DFT results

Task: estimate the r2SCAN+rVV10 result for a (101)-oriented TiO$_{2}$/HfO$_{2}$ superlattice in the rutile structure (1 and 1 cation planes in turn, stress-free, space group Pc) (remark: not checked against measurements).
Answer: effective CN of Hf atoms 6, maximum Hf displacement from the ideal position 0.02 Å and maximum O displacement from the ideal position 0.10 Å

Task: estimate the r2SCAN+rVV10 result for perovskite SrTiO3 with 1 Hf for Ti in 4 formula units ((110) film at -2% biaxial strain, space group P1) (remark: not checked against measurements; for one orientation of the dopants).
Answer: effective CN of Hf atoms 6, maximum Hf displacement from the ideal position 0.02 Å, mean titanium–ligand distance 1.941 Å, min. Ti bond length 1.886 Å, effective CN of Ti atoms 5.8 and maximum Ti displacement from the ideal position 0.10 Å

Task: estimate the r2SCAN+rVV10 result for BaTiO$_{3}$ (perovskite, 8 f.u. cell, 2 Hf in place of Ti) (one quasi-random cell, stress-free, space group Cm) (remark: not checked against measurements).
Answer: effective CN of Hf atoms 6, maximum Hf displacement from the ideal position 0.05 Å, mean titanium–ligand distance 1.937 Å, min. Ti bond length 1.830 Å, effective CN of Ti atoms 4.9 and maximum Ti displacement from the ideal position 0.21 Å

Q: What does r2SCAN+rVV10 give for Pca2₁ HfO$_{2}$ ((011) film at +1% biaxial strain)?
A: The average effective coordination number of Hf is 6.7, the mean Hf bond length is 2.137 Å, the average effective coordination number of O is 3.4 and the mean O bond length is 2.136 Å.